Computed values

Task: estimate the LDA (VWN) result for Ge₄SeS₃ (Pm).
Answer: calculated energy band gap 0.90 eV